According to DFT (r2SCAN), a Te-on-Cl substitution in SrH₁₂O₆Cl₂ (space group P321) (1-in-4 replacement) has a substitution energy of 3.4 eV.
According to DFT (PBEsol), Ir substituting for Co in Hf5Co2Pt (space group Fmmm) (1 in 8) has a density of states within about 0.4 eV of the Fermi level of 1.054 states/eV per atom.
According to DFT (PBEsol), the (100) surface of BaAuIn2Ge (space group I4mm) (7.0 Å film) has a density of states within about 0.2 eV of the Fermi level of 0.480 states/eV per atom.
According to DFT (LDA), a Ga-on-Sc substitution in ScInF₄ (space group P1̄) (1-in-6 replacement) (remark: doubtful: it includes the strain energy of another functional's geometry) has a substitution energy of 5.4 eV.
According to DFT (r2SCAN), SiO2 (space group I-42d) has a lattice constant a of 4.949 Å and a lattice constant c of 7.313 Å. Measurements on it find a = 5.07, c = 7.17 Å (β-cristobalite).
At the DFT (PBEsol) level, a neutral Co-on-Yb antisite in cubic Laves phase YbCo₂ (24-atom supercell, Co-rich conditions) (remark: doubtful) shows a formation energy of 1.0 eV.
According to HSE12, Ti₆CuGa₂ (space group P6̄2m) has a density of states within about 0.4 eV of the Fermi level of 0.611 states/eV per atom.
According to r2SCAN+SOC, the CaRhSn₂ (001) surface (space group Cmcm) (film 3.7 angstroms in thickness) has a surface energy of 1.1 J/m².
According to BEEF-vdW, a Zn-on-Pt substitution in Ru₃PtPd₂Si₃ (space group Pm) (1-in-4 replacement) has a density of states within about 0.4 eV of the Fermi level of 0.707 states/eV per atom.
According to rVV10, a neutral Te-on-S antisite (site 2 of 2) in Hf₃S₂Se₃Te (space group Cm) (relative to the pure elements, supercell of 27 atoms) has a formation energy of 1.5 eV.
At the DFT (r2SCAN) level, a Fe-on-Cu substitution in Hf₃Co₂Cu (space group P4/mmm) (1-in-4 replacement) (remark: doubtful: the cells may be in different spin or electronic states, so their differences needn't come from the stated change) shows a substitution energy of -2.6 eV.
According to DFT (r2SCAN), Y₂Cu₂Ga (space group C2/c) has a shortest distance between two atoms of 2.459 Å.